gaseous BCl2(NCO), name: dichloro(isocyanato)borane by G0W0@ωB97X-D3(BJ)//ωB97X-D3(BJ) => ionisation energy of occupied level 1, counted from the highest, degenerate levels grouped 11.8 eV, ionisation energy of occupied level 2, counted from the highest, degenerate levels grouped 12.1 eV, ionisation energy of occupied level 3, counted from the highest, degenerate levels grouped 12.4 eV, ionisation energy of occupied level 4, counted from the highest, degenerate levels grouped 12.4 eV, ionisation energy of occupied level 5, counted from the highest, degenerate levels grouped 13.0 eV, ionisation energy of occupied level 6, counted from the highest, degenerate levels grouped 14.1 eV
gaseous SnH2(NHMe2), name: (dimethylamine)dihydridotin by G0W0@ωB97X-D3(BJ)//ωB97X-D3(BJ) => ionisation energy of occupied level 1, counted from the highest, degenerate levels grouped 7.6 eV
gaseous SeOBr, name: bromooxoselenium by G0W0@ωB97X-D3(BJ)//ωB97X-D3(BJ) (remark: not checked against measurements) => ionisation energy of occupied level 1, counted from the highest, degenerate levels grouped 9.5 eV, ionisation energy of occupied level 2, counted from the highest, degenerate levels grouped 11.1 eV, ionisation energy of occupied level 3, counted from the highest, degenerate levels grouped 11.1 eV, ionisation energy of occupied level 4, counted from the highest, degenerate levels grouped 11.3 eV, ionisation energy of occupied level 5, counted from the highest, degenerate levels grouped 11.4 eV, ionisation energy of occupied level 6, counted from the highest, degenerate levels grouped 11.8 eV
gaseous Co(O)H2, name: dihydridooxocobalt by G0W0@ωB97X-D3(BJ)//ωB97X-D3(BJ) (remark: not checked against measurements; a species has a lower, rearranged form) => ionisation energy of occupied level 1, counted from the highest, degenerate levels grouped 9.7 eV, ionisation energy of occupied level 2, counted from the highest, degenerate levels grouped 10.2 eV, ionisation energy of occupied level 3, counted from the highest, degenerate levels grouped 10.6 eV, ionisation energy of occupied level 4, counted from the highest, degenerate levels grouped 10.7 eV, ionisation energy of occupied level 5, counted from the highest, degenerate levels grouped 11.5 eV, ionisation energy of occupied level 6, counted from the highest, degenerate levels grouped 12.4 eV
gaseous ZnBr2, name: zinc dibromide by G0W0@ωB97X-D3(BJ)//ωB97X-D3(BJ) => ionisation energy of occupied level 1, counted from the highest, degenerate levels grouped 10.9 eV
gaseous PbF, name: lead monofluoride by G0W0@ωB97X-D3(BJ)//ωB97X-D3(BJ) (remark: not checked against measurements) => ionisation energy of occupied level 1, counted from the highest, degenerate levels grouped 7.0 eV, ionisation energy of occupied level 2, counted from the highest, degenerate levels grouped 12.0 eV, ionisation energy of occupied level 3, counted from the highest, degenerate levels grouped 12.3 eV, ionisation energy of occupied level 4, counted from the highest, degenerate levels grouped 12.7 eV, ionisation energy of occupied level 5, counted from the highest, degenerate levels grouped 13.0 eV, ionisation energy of occupied level 6, counted from the highest, degenerate levels grouped 16.1 eV
gaseous IrClBr2, name: dibromochloroiridium by G0W0@ωB97X-D3(BJ)//ωB97X-D3(BJ) (remark: not checked against measurements) => ionisation energy of occupied level 1, counted from the highest, degenerate levels grouped 9.2 eV, ionisation energy of occupied level 2, counted from the highest, degenerate levels grouped 9.6 eV, ionisation energy of occupied level 3, counted from the highest, degenerate levels grouped 9.7 eV, ionisation energy of occupied level 4, counted from the highest, degenerate levels grouped 10.0 eV, ionisation energy of occupied level 5, counted from the highest, degenerate levels grouped 10.3 eV, ionisation energy of occupied level 6, counted from the highest, degenerate levels grouped 10.6 eV
gaseous AsH2Ph, name: phenylarsine by G0W0@ωB97X-D3(BJ)//ωB97X-D3(BJ) => ionisation energy of occupied level 1, counted from the highest, degenerate levels grouped 9.3 eV, ionisation energy of occupied level 2, counted from the highest, degenerate levels grouped 9.7 eV, ionisation energy of occupied level 3, counted from the highest, degenerate levels grouped 11.5 eV, ionisation energy of occupied level 4, counted from the highest, degenerate levels grouped 12.4 eV, ionisation energy of occupied level 5, counted from the highest, degenerate levels grouped 12.4 eV, ionisation energy of occupied level 6, counted from the highest, degenerate levels grouped 13.1 eV
gaseous SbCl2(NEtMe), name: dichloro(ethylmethylamido)antimony by G0W0@ωB97X-D3(BJ)//ωB97X-D3(BJ) => ionisation energy of occupied level 1, counted from the highest, degenerate levels grouped 9.0 eV
gaseous YCl2(OSiMe3), name: dichloro(trimethylsiloxo)yttrium by G0W0@ωB97X-D3(BJ)//ωB97X-D3(BJ) (remark: not checked against measurements) => ionisation energy of occupied level 1, counted from the highest, degenerate levels grouped 10.6 eV, ionisation energy of occupied level 2, counted from the highest, degenerate levels grouped 11.5 eV, ionisation energy of occupied level 3, counted from the highest, degenerate levels grouped 11.6 eV, ionisation energy of occupied level 4, counted from the highest, degenerate levels grouped 11.8 eV, ionisation energy of occupied level 5, counted from the highest, degenerate levels grouped 12.4 eV, ionisation energy of occupied level 6, counted from the highest, degenerate levels grouped 12.6 eV
gaseous TeOF4, name: tetrafluorooxotellurium by G0W0@ωB97X-D3(BJ)//ωB97X-D3(BJ) => ionisation energy of occupied level 1, counted from the highest, degenerate levels grouped 13.1 eV
gaseous SnMe(SiH3), name: methyl(silyl)tin by G0W0@ωB97X-D3(BJ)//ωB97X-D3(BJ) => ionisation energy of occupied level 1, counted from the highest, degenerate levels grouped 8.1 eV
gaseous Se(OH)(OiPr), name: hydroxo(isopropoxo)selenium by G0W0@ωB97X-D3(BJ)//ωB97X-D3(BJ) => ionisation energy of occupied level 1, counted from the highest, degenerate levels grouped 8.8 eV, ionisation energy of occupied level 2, counted from the highest, degenerate levels grouped 10.8 eV, ionisation energy of occupied level 3, counted from the highest, degenerate levels grouped 11.4 eV, ionisation energy of occupied level 4, counted from the highest, degenerate levels grouped 12.4 eV, ionisation energy of occupied level 5, counted from the highest, degenerate levels grouped 12.9 eV, ionisation energy of occupied level 6, counted from the highest, degenerate levels grouped 13.4 eV
gaseous EtCp, name: ethylcyclopentadienyl radical by G0W0@ωB97X-D3(BJ)//ωB97X-D3(BJ) (remark: not checked against measurements) => ionisation energy of occupied level 1, counted from the highest, degenerate levels grouped 8.2 eV, ionisation energy of occupied level 2, counted from the highest, degenerate levels grouped 8.4 eV, ionisation energy of occupied level 3, counted from the highest, degenerate levels grouped 11.7 eV, ionisation energy of occupied level 4, counted from the highest, degenerate levels grouped 12.3 eV, ionisation energy of occupied level 5, counted from the highest, degenerate levels grouped 12.5 eV, ionisation energy of occupied level 6, counted from the highest, degenerate levels grouped 12.5 eV
gaseous MoF5(hmds), name: (bis(trimethylsilyl)amido)pentafluoromolybdenum by G0W0@ωB97X-D3(BJ)//ωB97X-D3(BJ) (remark: not checked against measurements) => ionisation energy of occupied level 1, counted from the highest, degenerate levels grouped 10.6 eV, ionisation energy of occupied level 2, counted from the highest, degenerate levels grouped 11.3 eV, ionisation energy of occupied level 3, counted from the highest, degenerate levels grouped 11.6 eV, ionisation energy of occupied level 4, counted from the highest, degenerate levels grouped 12.4 eV, ionisation energy of occupied level 5, counted from the highest, degenerate levels grouped 12.7 eV, ionisation energy of occupied level 6, counted from the highest, degenerate levels grouped 12.8 eV
gaseous V(SiMe3)Cl3, name: trichloro(trimethylsilyl)vanadium by G0W0@ωB97X-D3(BJ)//ωB97X-D3(BJ) (remark: not checked against measurements) => ionisation energy of occupied level 1, counted from the highest, degenerate levels grouped 8.9 eV, ionisation energy of occupied level 2, counted from the highest, degenerate levels grouped 8.9 eV, ionisation energy of occupied level 3, counted from the highest, degenerate levels grouped 9.3 eV, ionisation energy of occupied level 4, counted from the highest, degenerate levels grouped 11.4 eV, ionisation energy of occupied level 5, counted from the highest, degenerate levels grouped 11.4 eV, ionisation energy of occupied level 6, counted from the highest, degenerate levels grouped 11.9 eV